Calculated properties

Q: What does HSE06 on r2SCAN geometries give for an O atom (bonded to 2 Ga and 1 Zn at 1.89 to 1.97 Å) in amorphous Ga-Zn-O with Ga:Zn = 1:2 (defect-free quenched configuration #5) (remark: such values missed their lab check; a learned potential made the glass)?
A: The ¹⁷O quadrupole coupling C_Q (eQV_zz/h) is 4.39 MHz.

Q: What does LC-ωPBE-D3(BJ)/SMD//B3LYP-D4 give for Si-Si bond breaking in SiH2-Si by HF2⁻/NH4⁺ in water, edge site, ten-atom Si cage with H termination, (100)-face cluster model (explicit solvation by 3 extra waters, 1 molar etchant in preassociated form, associative channel) (remark: this method missed its lab check; the change with temperature is unreliable; rough, as its top isn't a saddle; B3LYP-D4 and ωB97M-V disagree, so the saddle may be misplaced)?
A: The log10 of the reaction rate per bond in 1/s from the Eyring equation at 80 °C with the preassociated etchant complex at 1 M is -7.6.

Task: estimate the rev-vdW-DF2 result for the loss of one H atom from adsorbed SiH(CH3)3 to the Mo(110) surface, leaving Si(CH3)3* and H*, at a bromine precoverage of 5.3 atoms per nm² (1.12 nm² of surface per periodic cell) (remark: this method missed its lab check on clean surfaces' barriers; the layer rearranges into a higher form than its reference, and a lower one may exist; the clean surface's value is doubtful; it binds differently on the clean surface).
Answer: change in apparent activation energy relative to the clean surface, both measured from the gas phase -0.04 eV

Q: What does HISS give for a regular O atom near the interface of amorphous SiO2 on β-Ga2O3(-201) (1.4 Å into the amorphous SiO2 from interface 1, total charge +1, reaction: among the atoms of O-H, a step that breaks Ga-O and O-H and forms O-H) (remark: one path at one site in one model; the products have a lower arrangement; not checked against measurements)?
A: The ΔE_rxn is 0.48 eV.

Q: What does HSE06 give for calcium on the aluminum site neighboring zinc on the aluminum site (Ca_Al–Zn_Al) in wurtzite AlN (space group P63mc) (charge +1, spin 3/2, about Cs symmetry, nucleus: N with 2 Al at 1.86 Å, 1 Zn at 2.07 Å and 1 Ca at 2.19 Å, 3.74 Å from the atom with the most spin) (remark: a state with opposed spins is lower; the ground state is unsure)?
A: The principal component of A(¹⁴N) with the smallest absolute value is -3.75 MHz, the ¹⁴N HFC principal value A_ii (second largest in magnitude) is -4.53 MHz, the largest-magnitude principal value of the ¹⁴N hyperfine tensor is 27.8 MHz and the core spin-polarisation contribution to the ¹⁴N Fermi contact term is -10.9 MHz.

Task: estimate the HSE06 result for zinc on the tin site neighboring an oxygen vacancy defect (Zn_Sn–Vac_O) in tetragonal rutile O2Sn (energetically preferred configuration in each charge state) (remark: not checked against measurements).
Answer: lowest eigenvalue of the elastic dipole tensor in charge state +2, with the Fermi level at the VBM (positive for lattice expansion) -7.4 eV, elastic dipole tensor, middle principal component, q = +2, E_F at VBM, positive if the defect expands the lattice 10.3 eV and largest principal value of the elastic dipole tensor in charge state +2 with the Fermi level at the VBM (positive for lattice expansion) 11.2 eV

Q: What does HISS give for a near-interface Si dangling bond with two O and one Si back-bonds at SiO2 on Si(110) (1.4 Å into the amorphous SiO2 from interface 1, total charge 0, reaction: among the atoms of Si• + H2S, a step that breaks S-H and forms Si-H) (remark: one path at one site in one model; the products have a lower arrangement; not checked against measurements)?
A: The final-state energy, E_FS, with the bare neutral dangling bond and H2S in the gas phase as the energy zero is 0.47 eV.

Q: What does RPBE give for fluorine on the sulfur site neighboring oxygen on the sulfur site (F_S–O_S) in 2H-MoS2 (2H polytype, at the measured lattice, charge +1, C3v symmetry, local vibrational mode: the 2nd highest of 3, 2-fold degenerate)?
A: The harmonic frequency is 499 cm^-1.

Task: estimate the r2SCAN+rVV10 result for the reaction GaBr2* + F* → GaFBr2(g) at the added Ga atom (originally bonded to 6 F) on GaF3(01-12) with one added GaF3 unit (2.01 nm² cell) (remark: not checked against measurements; a state may be metastable).
Answer: etch product desorption energy 2.62 eV

Q: What does LAK ΔSCF on r2SCAN geometries give for an In atom (with a share of the trapped electrons; neighbours O at 2.16, 2.25, 2.25 and 2.27 Å; nearest metal In at 2.86 Å; 1.89 Å from the defect) at an O vacancy holding one H (charge -1; as H on metal; the missing O was bonded to 3 In and 1 Ga; nearest metals In at 1.9 Å, Ga at 2.1 Å, In at 2.1 Å, In at 2.6 Å and In at 3.3 Å) in amorphous In-Ga oxide (In:Ga = 2:1) (remark: not checked against measurements; a learned potential made the glass; the structure isn't a minimum in HSE06; it may ionize in a larger cell; metals trap two of the electrons, and in HSE06 such forms are almost never as stable as charge +1; without the cell's charged background, about 0.2 eV higher per unit of positive charge)?
A: The ΔE_B(In 3d) with respect to the pristine-film In average is -0.40 eV.

Task: estimate the HSE06 result for a C vacancy near the interface of SiO2 on the polar faces of 4H-SiC (model 3) (3.2 Å into the 4H-SiC from interface 2, the C face, (000-1), of 4H-SiC against SiO2, at a site bonded to 4 Si) (remark: one site in one model; a metastable level; includes a wider rearrangement of the stack; the carrier is trapped on other atoms nearby; involves a charge that breaks a bond of the interface's own; this method missed its lab check; includes rebonding).
Answer: vertical transition level for charge 0 to -1 above the VBM of 4H-SiC 3.58 eV, E(q = -1, geometry of q = 0) − E(q = -1, relaxed geometry) 0.62 eV, vertical transition level for charge -1 to 0 above the VBM of 4H-SiC 1.12 eV, E(q = 0, geometry of q = -1) − E(q = 0, relaxed geometry) 1.84 eV and ΔQ = (Σ m_i ΔR_i²)^½ between charge states 0 and -1 9.2 amu^½ Å

Task: estimate the RPBE on r2SCAN geometries result for the recoil ejection of HCl from the surface of rearranged form of amorphous SiO2 with free OH, then modified (added HCl: 2.8 per nm²) (kick along the outward normal to the group HCl as a whole, which has no covalent bonds to the surface and whose Cl lies 1.35 Å below the highest atom, 1.45 nm² cell at 0 K) (remark: not checked against measurements; a learned potential made the glass).
Answer: energy cost of removing a neutral HCl group with both fragment and surface held rigid 0.36 eV

Q: What does PBEsol ΔSCF on r2SCAN+rVV10 geometries give for a C atom (bonded to H, 2 C and Ru; C-C 1.43 to 1.44 Å, C-Ru 2.17 Å; one of 3 alike) of intact adsorbed Ru(EtCp)2 on clean Pd(111) (surface coverage 0.95 nm⁻²) (remark: its lab check passed, but had no case like this; partly dissociated, with a bond stretched by over 18%)?
A: The C 1s BE (vs. E_F, one-point calibration to experiment) is 284.57 eV.

Task: estimate the r²SCAN result for selenium on the oxygen site (Se_O) in monoclinic O2Zr (O site type: 3 × Zr at mean 2.09 Å, spin polarization 0 μB at q = +2 and 1 μB at q = +1, metastable minimum used for q = +2) (remark: it has rearranged away from the named sites; one charge is never the lowest (negative U); such values missed their lab check).
Answer: E_rel (q = +2, from the q = +1 geometry) 1.70 eV, Huang–Rhys factor S for relaxation in charge state +2 from the geometry of charge state +1 49, effective phonon frequency ħΩ for charge state +2 in the +2/+1 configuration coordinate diagram 31 meV, E_rel (q = +1, from the q = +2 geometry) 1.90 eV, Huang–Rhys factor S for relaxation in charge state +1 from the geometry of charge state +2 81 and effective phonon frequency ħΩ for charge state +1 in the +2/+1 configuration coordinate diagram 21 meV

Task: estimate the r2SCAN on r2SCAN+rVV10 geometries result for a Ta atom (bonded to 5 N, and to N of the surface) of intact adsorbed Ta(NMe2)5 on bare β-Si3N4 (0001) surface (surface coverage 0.67 nm⁻²) (remark: the surface is metastable, as it has a lower form; at best metastable, as a reacted form is lower).
Answer: ground-state q_Bader(Ta) 2.57 e

Task: estimate the r²SCAN result for decohesion between adjacent (210) planes in cubic FLi (space group Fm-3m) (cleavage across an interplanar gap of 0.89 Å, exposing Li and F atoms on each side).
Answer: cleavage stress σ at an opening of 0.15 Å (unrelaxed) 7.78 GPa, cleavage stress σ at an opening of 0.3 Å (unrelaxed) 11.3 GPa, cleavage stress σ at an opening of 0.45 Å (unrelaxed) 12.5 GPa, cleavage stress σ at an opening of 0.51 Å (unrelaxed) 12.3 GPa, cleavage stress σ at an opening of 0.6 Å (unrelaxed) 12.4 GPa and cleavage stress σ at an opening of 0.8 Å (unrelaxed) 10.8 GPa

Task: estimate the r2SCAN ΔSCF result for a Zn atom (with a share of the trapped electrons; neighbours O at 1.97, 2.03 and 2.09 Å; nearest metal Ga at 2.43 Å; 1.87 Å from the defect) at an O vacancy with one H 2.8 Å away (charge -1; as H on metal; the missing O was bonded to 2 Ga and 1 Zn; the metals nearest to the vacant site are Ga at 1.5 Å, Zn at 1.9 Å, Ga at 2.1 Å, Zn at 3.3 Å and Ga at 3.4 Å) in amorphous Ga-Zn oxide (Ga:Zn = 1:1) (remark: not checked against measurements; a learned potential made the glass; metals trap two of the electrons; without the cell's charged background, about 0.2 eV higher per unit of positive charge).
Answer: ΔE_B(Zn 2p) with respect to the pristine-film Zn average -0.12 eV

Task: estimate the rev-vdW-DF2 result for an antiparallel bilayer of MgCl2 on GaS in AbbA CbA stacking (sites lettered from the bottom, anions in capitals, strained to a common lattice) (remark: not checked against measurements).
Answer: calculated band gap 2.38 eV

Task: estimate the HSE06 result for a near-interface V_N in a pseudomorphic Al0.5Ga0.5N/GaN(0001) heterostructure (1.6 Å deep in GaN from interface 1, the Ga-polar (0001) face of GaN in contact with Al0.5Ga0.5N, 4-fold Ga coordinated) (remark: one site in one model; a metastable level; this method missed its lab check).
Answer: defect transition level above the valence band of GaN for charge +2 → +1, without lattice relaxation after the transition 1.35 eV, E(q = +1, geometry of q = +2) − E(q = +1, relaxed geometry) 0.95 eV and ΔQ = (Σ m_i ΔR_i²)^½ between charge states +2 and +1 3.6 amu^½ Å

Q: What does HISS give for rhodium on the titanium site (Rh_Ti) in tetragonal O3SrTi (total magnetic moment 2 μB for q = +1 and 1 μB for q = 0) (remark: depends on the cell's size; may include a distortion of the host itself; such values missed their lab check)?
A: The emission linewidth at 0 K for electron capture by the +1 charge state is 0.58 eV.

Q: What does HISS give for Si on Hf's site near the interface of monoclinic HfO2(001) on amorphous SiO2 (d = 5.8 Å from interface 1 into the monoclinic HfO2 layer, site with 7 O nearest neighbours) (remark: one site in one model; includes a wider rearrangement of the stack; involves a charge at which the stack's own anions bond to each other; its depth differs with its charge; the same calculation in HSE06 missed its lab check)?
A: The U_eff = E(q+1) + E(q−1) − 2E(q) at q = +1 is -0.55 eV.

Q: What does RPBE give for an As dangling bond with mixed Al/Ga/In back bonds (one of each) near the As-terminated In₀.₅Ga₀.₅As(001)/Al₂O₃ interface (1.1 Å into the In0.5Ga0.5As from interface 1, the upper As-terminated (001) face of In0.5Ga0.5As against Al2O3, total charge 0, reaction: As-H + H′2 → As-H′ + HH′) (remark: one path at one site in one model; an end point may not be fully relaxed; the path dips below its end; not checked against measurements)?
A: The energy of the final state with respect to the neutral passivated site alone and a free H2 molecule is 0.90 eV.

Q: What does rev-vdW-DF2 give for CH3CH2OH* dissociation to CH3CHOH* + H* on CH2CHCH2/Ru(0001) with 2.9 CH2CHCH2 species/nm² (1.02 nm² of surface per periodic cell) (remark: this method missed its lab check on clean surfaces' barriers; it binds differently on the clean surface)?
A: The change in apparent activation energy relative to the clean surface, both measured from the gas phase is 0.44 eV.

Q: What does r2SCAN+rVV10 give for a free-standing (100) slab of polar orthorhombic (Pca21) HfO2 with 6 cation layers (polar axis c, 1×2 cell, bare, doped with 1 N for O and 1 F for O per 51 Å² cell, dopants in the second cation layer) (remark: this method missed its lab check; the doped film is only metastable; the doped film is only metastable with the dopants in the middle)?
A: The segregation energy relative to dopants at the film center (negative when segregation is favored) is -0.131 eV per N.

Q: What does r2SCAN+rVV10 give for the reaction La-O + HCl → La-Cl + H-O of one molecule with one La-O bond in non-crystalline La2O3 (lowest of all such bonds tested) (remark: this method missed its lab check on reaction energies; a learned potential made the glass; the search is unsure in glasses with a metal; the attacked bond doesn't fully break)?
A: The reaction energy ΔE referenced to the isolated molecule and the bare glass, negative if favorable is -2.91 eV.

Q: What does r2SCAN+rVV10 give for an isolated H atom on free-standing pristine single-layer 1H-MoS2 (translocation transition state)?
A: The harmonic frequency of the adsorbate's highest mode (frozen substrate) is 1620 cm^-1, the 2nd highest guest harmonic frequency in the rigid-sheet approximation is 944 cm^-1 and the harmonic vibrational frequency of the guest, 3rd highest, sheet atoms fixed, negative = imaginary is -314 cm^-1.

Task: estimate the LC-ωPBE-D3(BJ)/SMD//B3LYP-D4 with no outer waters and a literature proton hydration energy result for the dissociation of aqueous [Te(HO2)(OH)3] into H⁺ and [TeO(HO2)(OH)2]⁻ (ligand, in any protonation state: peroxide) (remark: the same calculation in ωB97M-V/SMD missed its lab check; the method's mean absolute error on like measurements is 4.1 log units).
Answer: dissociation constant (pKa, 25 °C) 9.1

Task: estimate the HSE06 result for a V_O–H pair near the amorphous Al2O3/β-Ga2O3(-201) heterointerface (3.1 Å from interface 1 on the amorphous Al2O3 side) (remark: one site in one model; the passivant doesn't stay bonded at the defect; includes a wider rearrangement of the stack; its depth differs with its charge; this method missed its lab check).
Answer: E(+3/+1) − E_V(β-Ga2O3) 3.31 eV

Task: estimate the transition-state theory on r2SCAN+rVV10 with PBEsol's prefactor result for a single Hf adatom on W(211) (remark: this method missed its lab check on barriers; the program warned about an electronic state; the slab's magnetism may be an artefact).
Answer: jump rate per path along the easiest diffusion direction at 25 °C 110 s⁻¹, jump rate per path along the easiest diffusion direction at 100 °C 12000 s⁻¹, jump rate per path along the easiest diffusion direction at 250 °C 2.7e+06 s⁻¹ and jump rate per path along the easiest diffusion direction at 400 °C 5.5e+07 s⁻¹

Q: What does r²SCAN give for a freestanding 2.23 nm (0001) film of hexagonal Re (space group P63/mmc) (10-layer slab) (remark: this method missed its lab check on elements' work functions)?
A: The work function Φ is 4.92 eV.

Q: What does optB88-vdW//rev-vdW-DF2 give for SiH2I2 on Si-terminated IrSi(011) (cell axes b < a < c) pre-covered with 19.1 Ir/nm² (1.57 nm² of surface per periodic cell) (remark: the same calculation in rev-vdW-DF2 missed its lab check on clean surfaces; it may split as it lands)?
A: The adsorption energy E_ads (negative = bound) is -1.60 eV.

Task: estimate the binary-encounter-Bethe (BEB) theory on G0W0 levels//ωB97X-D3(BJ) result for gaseous AlH2Ph (name: dihydrido(phenyl)aluminium) (remark: not checked against measurements).
Answer: electron energy at which the ionization cross section peaks 67 eV